DFT results

1. atomic I adsorbed on Al/Ni-terminated NiAl(110) precovered with 3.2 I per nm², 0.94 nm² of surface per periodic cell: rev-vdW-DF2 nearest surface Ni distance from adsorbate I 2.69 angstrom, nearest surface Al distance from adsorbate I 2.89 angstrom
2. adsorbed SiF3I on the Ni-terminated (100) surface of δ-Ni2Si (axis convention b < a < c): rev-vdW-DF2 nearest surface Ni distance from adsorbate I 2.56 angstrom, maximum F-Si bond length within the adsorbate 1.59 angstrom, silicon–iodine bond length in the adsorbate 2.44 angstrom